Simulation summary

| Formula | Symmetry | System | Method | Remark | Result |
|---|---|---|---|---|---|
| TaMoSe4 | P-6m2 | As_Se (next to 3 Mo), substituted fraction x = 1/16 | optB86b-vdW | doubtful: it includes the strain energy of another functional's geometry | energy of substitution 1.27 eV |
| TaC | - | (110) film, about 9 Å thick | r2SCAN | - | DOS near EF (about ±0.2 eV) 0.336 states/eV per atom |
| In2CTe | R3m | (11-20) surface, 5.9 Å film | LDA | doubtful: it includes the strain energy of another functional's geometry | surface energy γ 0.75 J/m2 |
| ordered GaAs0.75P0.25 | P-43m | Si_Ga, substituted fraction x = 1/16 | revPBE+D3(BJ) | doubtful: it includes the strain energy of another functional's geometry | energy of substitution 1.46 eV |
| Ba2ZrTiO6 | Fm-3m | v_Ti^{0}, 40-atom supercell | LDA | - | calculated E_gap (HOMO-LUMO) 0.000 eV |
| ordered Ga0.75Al0.25As | R3m | - | PBEsol | - | lattice parameter along the a axis 4.005 angstrom; c-axis lattice parameter 39.23 angstrom; density 4.898 g/cm^3; average nearest-neighbour interatomic distance 2.451 angstrom; closest atom–atom distance 2.449 angstrom |
| ordered CdS0.5Se0.5 | R-3m | v_S^{0}, 28-atom supercell, referenced to the pure elements | PBEsol | - | formation energy E_f 1.88 eV |
| Ge2BiSbTe5 | Cm | (010)-oriented surface, film thickness 9.1 Å | HSE06 | doubtful | calculated bandgap 0.50 eV |